Computed values

With GGA-PBEsol, we obtain for KLaSn2O6 in P4/mmm (7.5 GPa) a V/N of 12.8 Å³ per atom.